TASK predicts that an O vacancy with added N near the interface of amorphous Al2O3 on amorphous InGaZn4O7 (0.2 Å into the amorphous Al2O3 from interface 1) (remark: one site in one model; the glass itself may hold the carrier; includes a wider rearrangement of the stack; the same calculation in HSE06 missed its lab check) has a Fermi level above the amorphous InGaZn4O7 VBM at which charge states +2 and +1 have equal formation energy of 0.28 eV.
ωB97X-D3(BJ) gives gaseous ScCp (name: (cyclopentadienyl)scandium) a Hirshfeld charge on Sc of 0.21 e, a total Hirshfeld charge of the cyclopentadienyl group of -0.21 e, a Hirshfeld spin population ρ_spin(Sc) of 1.82 and an integrated spin density on the cyclopentadienyl moiety (Hirshfeld partitioning) of 0.18.
r2SCAN predicts that O(i) in bixbyite In2O3 (space group Ia-3, No. 206) (in its lowest form at each charge) (remark: not checked against measurements) has a lowest principal value of the force dipole tensor at defect charge q = 0 (positive when it dilates the crystal) of 5.6 eV, a second-largest principal component of the elastic dipole tensor for charge state 0 (positive if the defect expands the lattice) of 7.6 eV and a highest principal component of the elastic dipole tensor, P_max (charge state 0, positive for expansion of the host) of 12.1 eV.
r²SCAN on r²SCAN+rVV10 geometries gives Hf replacing Al at the 180° (10-10) DW in wurtzite-phase AlN (the zigzag inversion boundary IDB*, charge +1, one defect per 185 Å² of wall, wall moving held flat) (remark: not checked against measurements) a domain-wall motion barrier without the defect, for the same wall area of 6.017 eV.
r²SCAN+rVV10 gives methoxo(methyl)bis(methylcyclopentadienyl)hafnium adsorbed on a full inhibitor layer of butylphosphonic acid (bound by BuPO3H2 + OH* → PC4H10O3* + H2O; 3.4 per nm²) on amorphous SiO2 surface bearing 4.1 OH groups per nm² (1.45 nm² cell) (remark: not checked against measurements; one patch of a glass that a learned potential made; the slab has a lower form) a non-dissociative adsorption energy (negative if bound) of -1.01 eV.
PBE0-D3(BJ)//ωB97X-D3(BJ) gives the gas-phase dissociative ionization e⁻ + LuMe2 → LuMe + CH3⁺ + 2 e⁻ (remark: not checked against measurements) a thermochemical onset at 0 K of 12.18 eV.
r²SCAN+rVV10 gives the reaction HfCp2Cl2 → Hf(C5H5)2Cl* + Cl* (HfCp2Cl2 = dichlorobis(cyclopentadienyl)hafnium) at a full inhibitor layer of acetic acid (bound by AcOH → C2H3O2* + ½ H2; 7.4 per nm²) on bare W(110) (1.48 nm² cell) (remark: not checked against measurements; from a constrained structure, not a true saddle) an energy of the transition state with respect to the separated reactants of 6.06 eV and an ETS − EIS, with the adsorbed state as initial state (IS) of 6.61 eV.
transition-state theory on RPBE with PBEsol's prefactor gives a single adatom of Ru on Cu(100) with one quarter of its top-layer sites taken by Ti (remark: not checked against measurements; the adatom is metastable, as it's lower once it enters or rearranges the surface; the added element's arrangement is assumed) a single-path hopping rate in the most favourable direction at 25 °C of 2e-06 s⁻¹, a single-path hopping rate in the most favourable direction at 100 °C of 0.011 s⁻¹, a single-path hopping rate in the most favourable direction at 250 °C of 210 s⁻¹ and a single-path hopping rate in the most favourable direction at 400 °C of 49000 s⁻¹.
HSE06 on r²SCAN+rVV10 geometries predicts that polar orthorhombic (Pca21) HfO2 (clamped to the polar phase's (001) plane at -2% biaxial strain, in its own lowest orientation) (remark: not checked against measurements) has an energy difference from the polar Pca2_1 film, E − E_film(Pca2_1) of -34.7 meV per formula unit.
r2SCAN gives a Zn atom (bonded to 4 O; 3.62 Å from the defect) at an O vacancy holding one H (charge +1; as H on metal; the missing O was bonded to 4 Zn; nearest metals Zn at 2.0 Å, Zn at 2.0 Å, Zn at 2.0 Å, Zn at 3.0 Å and Zn at 3.4 Å) in amorphous multicomponent oxide with In, Ga and Zn cations in a mole ratio of 1:1:4 (remark: not checked against measurements; a learned potential made the glass; without the cell's charged background, about 0.2 eV higher per unit of positive charge; with the core hole its sign may differ) an initial-state Zn 1s core-level shift (CLS) from the mean Zn binding energy in the defect-free film of -0.17 eV and an initial-state Zn 1s core-level binding energy shift relative to the same atom in the defect-free structure of 0.03 eV.
optB88-vdW//rev-vdW-DF2 gives Mo(NH3)* dissociation to Mo(NH2)* and H* on the Mo/N termination of β-Mo2N(001) (remark: this method puts whole depositions too far uphill) a reaction energy with each species adsorbed separately of -0.53 eV.
scalar-relativistic r²SCAN predicts that a single gas-phase pair of neutral Cr and Br atoms (lowest electronic state found) has an energy of the highest occupied orbital at an internuclear distance of 0.25 Å of -2.48 eV, an energy of the highest occupied orbital at an internuclear distance of 0.3 Å of -3.78 eV, an energy of the highest occupied orbital at an internuclear distance of 0.35 Å of -2.62 eV, an energy of the highest occupied orbital at an internuclear distance of 0.4 Å of -2.49 eV, an energy of the highest occupied orbital at an internuclear distance of 0.45 Å of -2.30 eV and an energy of the highest occupied orbital at an internuclear distance of 0.5 Å of -2.20 eV.